{"formula": "As1 B3 Ga1 N3", "sg": "#25", "xc": "r2SCAN+D3(BJ)", "formation energy [eV per atom]": -0.3}
{"formula": "Mg6 S7 Zn1", "sg": "#166", "xc": "PBEsol+D3(BJ)", "mean electron effective mass [electron masses]": 0.40}
{"formula": "Co2MoVP4", "sg": "P-6m2", "xc": "PBE", "volume [Å³ per atom]": 13}
{"formula": "cubic PbHfO3", "sg": "#221", "case": "input symmetry: Pmmm, pressure: 4 GPa", "xc": "PBEsol0", "remark": "doubtful: it includes the strain energy of another functional's geometry", "enthalpy relative to the Pm-3m structure [meV/atom]": 0.01}
{"formula": "Al2 In1 Sb3", "sg": "#8", "xc": "PBE", "volume [Å³ per atom]": 32}
{"formula": "Ga1 In1 Sb2", "sg": "#156", "case": "under biaxial strain of -3% in the (10-10) plane, other dimensions fixed", "xc": "LDA", "lowest optical phonon at the zone centre (negative if imaginary) [cm⁻¹]": 15.92}
{"formula": "Nb1 S1 Se1", "case": "nanosheet", "xc": "PBE", "density of states within about 0.2 eV of the Fermi level [states/eV per atom]": 0.924, "mean in-plane Young's modulus of the sheet [N/m]": 87.49}
{"formula": "Hf1 O4 Ti1", "sg": "#115", "case": "at 6 GPa", "xc": "TPSS", "remark": "doubtful", "mean electron effective mass [electron masses]": 1.08}
{"formula": "B1 In3 N4", "sg": "#6", "xc": "SevenNet-0 (machine-learned potential)", "volume [Å³ per atom]": 13}
{"formula": "Al1 B7 N8", "sg": "#35", "case": "-0.5% uniaxial strain parallel to [100]", "xc": "GFN1-xTB (tight binding)", "energy relative to the unstrained cell [meV/atom]": 0.460, "uniaxial stress, positive in tension [GPa]": -2.888}
{"formula": "Ge1 Si1 Sn1", "sg": "#74", "xc": "PBEsol", "lattice constant a [Å]": 4.105, "lattice constant b [Å]": 4.180, "lattice constant c [Å]": 17.77, "density [g/cm³]": 4.779, "mean distance to the nearest neighbour [Å]": 2.490}
{"formula": "Ti4TaNb2Al9", "sg": "Pmmm", "xc": "PBEsol", "density of states within about 0.4 eV of the Fermi level [states/eV per atom]": 0.598}
{"formula": "FeNiCdZn", "sg": "Pmm2", "case": "+1.2% biaxial strain in the (001) plane", "xc": "PBE", "computed band gap [eV]": 0.0}
{"formula": "Hf2 O8 Ti1 V1", "sg": "#12", "case": "-0.8% (001) biaxial strain", "xc": "PBEsol", "lattice constant a [Å]": 9.259, "lattice constant b [Å]": 6.122, "lattice constant c [Å]": 4.713, "density [g/cm³]": 7.259, "mean distance to the nearest neighbour [Å]": 1.957, "shortest distance from O to its first shell of neighbours [Å]": 1.908}
{"formula": "Cl6 Cs1 K1 Sn1", "sg": "#216", "case": "-2.4% uniaxial strain parallel to [001]", "xc": "MS2", "mean electron effective mass [electron masses]": 0.57}
{"formula": "Ce2MnN2Cl2", "sg": "I4/mmm", "xc": "MACE-MPA-0 (machine-learned potential)", "volume [Å³ per atom]": 17}